[ωB97X-D3(BJ)] the transition state of the gas-phase ligand exchange WF6 + Al(CH3)2Cl → WClF5 + Al(CH3)2F, singlet path, step 1 of 2: magnitude of the imaginary frequency = 99 cm-1, total Hirshfeld charge on the first reactant's atoms = 0.18 e
[ωB97X-D3(BJ)] transition state of the gas-phase ligand exchange HfCl4 + SiH3N(CH3)2 → Hf(N(CH3)2)Cl3 + SiH3Cl, reaction path with 2S+1 = 1: magnitude of the imaginary frequency = 105 cm-1, total Hirshfeld charge on the first reactant's atoms = -0.04 e
[ωB97X-V] transition state for WCl₅ + Si(NH₂)₄ → W(NHSi(NH₂)₃)Cl₄ + HCl in the gas phase, doublet path, step 1 of 2; second reactant: a molecular model of an amino group; surface modeled: silicon nitride (remark: another of the model's groups binds in the highest saddle, which may lie too low): magnitude of the imaginary frequency = 54 cm-1, W-N distance (additional bond between the two reactants) = 2.21 Å, W-N Mayer bond order (additional bond between the two reactants) = 0.65, Cl-Si distance (additional bond between the two reactants) = 3.24 Å, Cl-Si Mayer bond order (additional bond between the two reactants) = 0.15, total Hirshfeld charge on the first reactant's atoms = -0.39 e
[ωB97X-D3(BJ)] the transition state of the gas-phase reaction Ru(EtCp)(dmpd) + Si(NH2)4 → Ru(NHSi(NH2)3)(dmpd) + EtCpH, singlet path; second reactant: a molecular model of an amino group; surface modeled: silicon nitride; EtCpH: 1-ethylcyclopentadiene, dmpd: 2,4-dimethylpentadienyl (remark: another of the model's groups binds in the highest saddle, which may lie too low): magnitude of the imaginary frequency = 1249 cm-1, Ru-N distance (additional bond between the two reactants) = 2.16 Å, Ru-N Mayer bond order (additional bond between the two reactants) = 0.45, total Hirshfeld charge on the first reactant's atoms = -0.04 e
[ωB97X-D3(BJ)] transition state of the gas-phase oxidative addition IrCp(CO) + H2 → IrH2Cp(CO), on the triplet surface: magnitude of the imaginary frequency = 563 cm-1, total Hirshfeld charge on the first reactant's atoms = -0.02 e, net spin population on the first reactant's atoms = 1.88
[ωB97X-D3(BJ)] the transition state of the gas-phase oxygen transfer CoCp(CO) + N2O → CoOCp(CO) + N2, triplet path, step 2 of 2: magnitude of the imaginary frequency = 561 cm-1, total Hirshfeld charge on the first reactant's atoms = 0.32 e, net spin population on the first reactant's atoms = 1.04
[ωB97X-D3(BJ)] the transition state of the gas-phase silylation Mo(CH2CHCH2)Cp(CO)2 + SiH4 → Mo(CH2CHCH2)(SiH3)(CO)2 + CpH, singlet path: magnitude of the imaginary frequency = 976 cm-1, Mo-H distance (additional bond between the two reactants) = 1.82 Å, Mo-H Mayer bond order (additional bond between the two reactants) = 0.40, total Hirshfeld charge on the first reactant's atoms = 0.13 e
[ωB97X-D3(BJ)] gas-phase Rh(CH₂CHCH₂)(CO)₂ + SiH₂Cl₂ → RhH(CH₂CHCH₂)(SiHCl₂)(CO)₂ oxidative addition transition state, reaction path with 2S+1 = 1: magnitude of the imaginary frequency = 45 cm-1, total Hirshfeld charge on the first reactant's atoms = 0.20 e